Computed values

| Crystal | Symmetry | System | Theory | Result |
|---|---|---|---|---|
| IrCo5 | Cmmm | under uniaxial strain of -3% in the [100] direction | DFT (PBEsol) | lattice constant a 3.440 Å; lattice constant b 10.64 Å; lattice constant c 3.595 Å; density 12.29 g/cm³; mean distance to the nearest neighbour 2.434 Å; shortest distance from Co to its first shell of neighbours 2.399 Å |
| ordered HgSe0.25Te0.75 | P-43m | - | SevenNet-0+D3(BJ) (machine-learned potential) | formation energy -0.12 eV/atom |